Calculated properties

Compound, Symmetry, System, Theory, Remark, Result
HgCd4SSe4, R3m, -, HSE06, -, average volume per atom 28.4 Å^3/atom
Ca3PBr3, "Pm-3m, #221", -0.5% uniaxial strain along [001], PBEsol, -, energy difference ΔE with respect to the unstrained lattice 0.240 meV/atom; axial stress under uniaxial loading (tensile positive) -0.476 GPa
VWRhPt, "Pmmm, #47", -, PET-OMat-S (machine-learned potential), -, average volume per atom 14.6 Å^3/atom
ZnHfN2, "I-42d, #122", -, GLLB-SC, -, calculated minimum direct band gap 4.591 eV
PtAg3, P63/mmc, -, r2SCAN, -, ρ(300 K) 2.8 μΩ cm
Sc3InN4, "Pmmm, #47", +1.2% biaxial strain in the (010) plane, HSE06, -, calculated minimum direct band gap 1.786 eV
NbMo2, "Fmmm, #69", -, PET-OMAD-S (machine-learned potential), -, average volume per atom 16.0 Å^3/atom
Sr5Mg, "R32, #155", -, LDA, doubtful: it includes the strain energy of another functional's geometry, ΔHf 0.08 eV per atom
CdZnSSe, "R3m, #160", -, r2SCAN, -, a-axis length 4.046 Å; lattice parameter c 20.31 Å; ρ_calc 4.997 g/cm³; mean nearest-neighbor separation 2.457 Å; shortest center-to-vertex distance in the Se coordination polyhedron 2.439 Å; longest Se–neighbour distance in the first coordination sphere 2.595 Å
Ti2GaC, R3m, -, BLYP, -, density of states within about 0.2 eV of the Fermi energy 0.373 states/eV per atom; average band velocity magnitude at EF 3.925 10⁵ m/s
Nb2InB2, Cmmm, -, AM05, -, average volume per atom 13.5 Å^3/atom
In4Se2S, "R-3m, #166", at 1.5 GPa, HSE06+D3(BJ), -, density of states within about 0.2 eV of the Fermi energy 0.353 states/eV per atom